DFT results

1. GaAl2N3 (Imm2): HSEsol average volume per atom 10.6 Å³/atom
2. palladium diarsenide (PdAs₂) (C2/c, monoclinic): DFT-LDA (remark: without LO-TO splitting) highest phonon wavenumber at q = 0 (without LO–TO splitting) 278 1/cm
3. SSeTi (Pmn2₁, orthorhombic): r2SCAN+D3(BJ) average DOS within approximately ±0.4 eV of the Fermi level 0.265 states/eV per atom
4. Ru2Ir2Co (Immm): DFT (PBEsol) longitudinal acoustic velocity (polycrystalline average) 6.136 km/s, transverse elastic wave velocity in the polycrystal 3.571 km/s, elastic-constant Debye temperature T_D 501.0 K
5. GeSiSn (P3̄m1, trigonal), +5.4% shear, axes [112̄0] and [11̄00]: vdW-DF3-opt2 calculated band-gap energy 0.00 eV
6. Cd₃Mg₂S₅ (Imm2, orthorhombic), under biaxial strain of +1% in the (100) plane: DFT (r2SCAN) calculated lowest direct bandgap 2.123 eV
7. CrIrRu₅Ti (Amm2, orthorhombic): PET-OMat-S (machine-learned potential) modulus of rigidity (Hill average) 122.6 GPa, modulus of elasticity (Hill average) 315.6 GPa, highest zone-center phonon frequency of the computed cell 226.2 1/cm, ΔE_mix vs. P4/mmm TiCrIr₆ and P4/mmm TiCrRu₆ -15.02 meV atom⁻¹, ν_VRH 0.287, longitudinal acoustic velocity (polycrystalline average) 5.876 km/s
8. Co₂Ga₃ (P3̄m1, trigonal): DFT (r2SCAN) average DOS within approximately ±0.2 eV of the Fermi level 0.805 states/eV per atom
9. aluminum vanadate (AlVO₄) (P2/c, monoclinic): hybrid DFT (HSE06) lowest Γ-point phonon frequency excluding acoustic modes (imaginary reported as negative) 114.0 1/cm
10. Al₂Cs₂P₂S (C2/m, monoclinic): HSE12s+SOC average volume per atom 27.9 Å³/atom
11. C2GeSi9 (P3m1): DFT (r2SCAN) lowest Γ-point phonon frequency excluding acoustic modes (imaginary reported as negative) 70.83 1/cm
12. CuInLa (P6₃/mmc, hexagonal): vdW-DF-C09 enthalpy of formation -0.29 eV/atom